When O diffusion along the Σ9 (221)[1-10] symmetric tilt grain boundary in fcc Ir is calculated with GGA-PBEsol (remark: the same calculation in r2SCAN missed its lab check), the energy of substitutional O relative to the lowest-energy O configuration there is 0.00 eV and the relative energy of interstitial O, referenced to the most stable O state there is 0.04 eV.
We ran r2SCAN meta-GGA on O diffusion along the Σ7 (21-30)[0001] symmetric tilt grain boundary in hcp Ru (remark: this method missed its lab check) and found that its energy of substitutional O relative to the lowest-energy O configuration there is 0.40 eV and its relative energy of interstitial O, referenced to the most stable O state there is 0.00 eV.